[r2SCAN+rVV10] isolated S atom on free-standing pristine single-layer 1H-WS2, at the landing position: maximum guest harmonic frequency in the rigid-sheet approximation = 451 cm⁻¹, 2nd highest harmonic wavenumber of the guest with the sheet frozen = 116 cm⁻¹, 3rd highest guest harmonic frequency in the rigid-membrane approximation = 114 cm⁻¹
[r2SCAN+rVV10] isolated He atom on free-standing pristine single-layer 1H-MoS2, at the transition state for permeation: maximum guest harmonic frequency in the rigid-sheet approximation = 830 cm⁻¹, 2nd highest harmonic wavenumber of the guest with the sheet frozen = 703 cm⁻¹, real wavenumber along the path with the sheet held still = 170 cm-1
[r2SCAN+rVV10] one Xe atom on free-standing graphene with a ten-atom hole (two fused rings) whose 8 rim atoms each carry one H, at the transition state for permeation: maximum guest harmonic frequency in the rigid-sheet approximation = 105 cm⁻¹
[r2SCAN+rVV10] isolated sulfur atom on freestanding graphene with a one-ring, six-atom nanopore whose 6 rim carbons are replaced by oxygen, at the landing position: maximum guest harmonic frequency in the rigid-sheet approximation = 401 cm⁻¹, 2nd highest harmonic wavenumber of the guest with the sheet frozen = 229 cm⁻¹, 3rd highest guest harmonic frequency in the rigid-membrane approximation = 211 cm⁻¹
[r2SCAN+rVV10] one He atom on free-standing pristine monolayer 1H-WSe2, at the transition state for passing through (remark: the top may be in a higher spin state): maximum guest harmonic frequency in the rigid-sheet approximation = 890 cm⁻¹, 2nd highest harmonic wavenumber of the guest with the sheet frozen = 667 cm⁻¹, imaginary wavenumber of the unstable mode along the path with the membrane kept stationary = 309 cm⁻¹
[r2SCAN+rVV10] isolated bromine atom on freestanding graphene with a one-ring, six-atom nanopore whose 6 rim carbons are replaced by oxygen, at the transition state for permeation (remark: within the noise): harmonic wavenumber of the guest with the sheet held still (3rd highest mode, negative if imaginary) = -65 cm-1
[r2SCAN+rVV10] one Ne atom on free-standing monolayer 1H-MoS2 with one Mo vacancy, at the transition state for passing through: maximum guest harmonic frequency in the rigid-sheet approximation = 339 cm⁻¹, 2nd highest harmonic wavenumber of the guest with the sheet frozen = 291 cm⁻¹, imaginary wavenumber of the unstable mode along the path with the membrane kept stationary = 150 cm⁻¹
[r2SCAN+rVV10] one Ne atom on free-standing monolayer h-BN with a ten-atom hole (two fused rings) whose 8 rim atoms each carry one H, the relaxed defect's two sides differ, and one is called the upper, at the transition state for passing through: maximum guest harmonic frequency in the rigid-sheet approximation = 170 cm⁻¹, 2nd highest harmonic wavenumber of the guest with the sheet frozen = 130 cm⁻¹